{"compound": "C₄H₈N₃O₄P", "space_group": "P1", "method": "rVV10", "remark": "doubtful", "m_e* [m0]": 4.60}
{"compound": "B2Al2NP3", "space_group": "P3m1", "system": "+0.5% uniaxial strain along [11-20]", "method": "HSE06 hybrid DFT", "calculated bandgap energy [eV]": 0.47}